Simulation summary

tetragonal Ag2FeMn2 (space group P4/nmm) by r2SCAN -> enthalpy of formation 0.1 eV per atom
Y2Sc4SiS5 (space group Cmmm) by r2SCAN -> atomic volume 20 A^3/atom